At the vdW-DF-cx level, rhombohedral BaSrIr (space group R-3m) shows a mean atomic volume of 31.5 Å3/atom.
At the DFT-r2SCAN level, rhombohedral Li3LaPt2In2 (space group R-3m) shows a calculated density of 8.05 g/cm^3, a cohesive energy (E_coh) of 3.81 eV/atom and an electronic density of states at the Fermi level N(EF) of 0.529 per eV per atom.
According to DFT-HSE06, rhombohedral Na3HgRu4O12 (space group R3) has a calculated density of 5.79 g/cm^3.
When Ag2Te (P21/c) is measured, the cohesive energy is 2.82 eV per atom (heats of formation). When Ag2Te (hessite, P21/c) is measured, the density is 8.4 g/cm³. At the r2SCAN+rVV10 level, monoclinic silver(I) telluride (Ag2Te) (space group Cc) (nonmagnetic calculation) shows a calculated density of 7.99 g/cm^3 and a cohesive energy (E_coh) of 2.97 eV/atom.